DFT results

Au2Ni2AsP (P4mm) by r2SCAN => cell volume per atom 15.0 A^3/atom
MgPt3 (Cmmm, no. 65) by HSEsol+SOC => theoretical band gap 0.00 eV
Ba2ScBiO6 (R-3), -2% biaxial strain in the (0001) plane by M05-2X (remark: doubtful: the cell's symmetry or starting geometry may have kept it from a lower structure) => theoretical band gap 7.17 eV
Mn7Pd (Fm-3m, no. 225), -1% biaxial strain parallel to (001) by PBEsol+SOC => highest spin magnetic moment among all atomic sites 0.405 μ_B, maximum absolute m_orb over all atomic sites 0.006 μ_B
CdK2SiS4 (C2, no. 5) by HSE06 (remark: doubtful) => m_h* (harmonic average over directions) 2.827 m_0
AgCoEr (Imma, no. 74), keeping the ErCoZn lattice by PBEsol => net magnetization 1.04 μB/atom
GaAlZnSe3Te (P1, no. 1) by LDA => average electron effective mass 0.15 m_0
D022 tantalum trialuminide, -1.5% biaxial strain parallel to (100) by PBEsol+SOC => lowest zone-centre optic mode frequency (negative when imaginary) 170.3 1/cm
Al2CF2 (P-3m1, no. 164) by HSE06 => theoretical band gap 2.16 eV
CsGeO6I (P312, no. 149) by SevenNet-0 (machine-learned potential) => cell volume per atom 17.5 A^3/atom
Ni3CoSi8 (Cmmm, no. 65) by r2SCAN+SOC => cell volume per atom 12.8 A^3/atom
Bi2N (R-3m, no. 166) by rVV10 => C33 78.13 GPa, C44 10.04 GPa, Voigt-Reuss-Hill Poisson ratio ν_VRH 0.369, longitudinal wave velocity of the polycrystalline aggregate 2.811 km/s, S-wave velocity of the polycrystalline material 1.280 km/s, elastic Debye temperature θ_D 151.5 K
CsTiO6I (P312), -1% biaxial strain in the (0001) plane by r2SCAN+D3(BJ) => E(ε) − E(0) 2.353 meV per atom, ⟨σ_∥⟩ (tension positive) -2.199 GPa
CdInGaSnAs4 (I-4) by HISS => m_h* (harmonic average over directions) 0.115 m_0, mixing energy relative to CdIn2SnAs4 and CdGa2SnAs4 in the I-42m structure -2.380 meV per atom
dicobalt silicide (P-62m, no. 189) by LDA => net magnetization 0.45 μB/atom
Ge7C (Pm) by MACE-MPA-0 (machine-learned potential) => cell volume per atom 20.2 A^3/atom